First-principles data

## YMn2H6 [F-43m]
r2SCAN results
volume per atom: 8 Å³/atom

## Fe$_{5}$O$_{8}$ [P-1]
r2SCAN results
maximum magnetic moment on an individual atom: 3.67 Bohr magnetons
μ$_{0M}$: 0.36 T
ferromagnetic stabilization energy relative to the lowest competing magnetic order: -294 meV per magnetic atom

## Cs4Sn3Br12 [R-3m]
r²SCAN+rVV10 results
enthalpy of formation: -1.4 eV atom⁻¹

## ThCuSi [P6$_{3}$/mmc]
r2SCAN results
crystal density: 8.85 g/cm3
E$_{hull}$ (compound itself excluded from the hull): -59 meV per atom
atomization energy per atom: 5.51 eV atom⁻¹
N(E$_{F}$): 0.81 per eV per atom

## La3Mn2Fe3O12 [R3]
PBE+U results
theoretical bandgap: 1.4 eV

## LiMgTiRuO$_{6}$ [R3]
r2SCAN results
maximum magnetic moment on an individual atom: 1.46 Bohr magnetons
μ$_{0M}$: 0.00 T
ferromagnetic stabilization energy relative to the lowest competing magnetic order: -42 meV per magnetic atom

## Ru2HfSi [Fm-3m]
r2SCAN results
enthalpy of formation: -0.8 eV atom⁻¹

## CsAlMo$_{2}$O$_{8}$ [P-3m1]
G0W0@r²SCAN results
theoretical difference between the direct and fundamental G0W0 band gaps without excitonic effects: 0.00 eV

## NaUO$_{3}$(OH) [R3m]
HSE06 results
theoretical minimum direct band gap: 4.07 eV

## VRe$_{5}$B$_{3}$ [Fmm2]
r2SCAN results
volume per atom: 11 Å³/atom

## Ti$_{3}$ZnSb$_{2}$ [P-4m2]
r2SCAN results
enthalpy of formation: -0.4 eV atom⁻¹

## AgBiTe$_{2}$ [P6$_{3}$mc]
r²SCAN+rVV10 results
enthalpy of formation: -0.2 eV atom⁻¹